Simulation summary

Task: estimate the DFT (LDA) result for BaPbF4 (P4/mmm, #123).
Answer: mixing enthalpy with respect to Fm-3m PbF2 and Fm-3m BaF2 6.179 meV/atom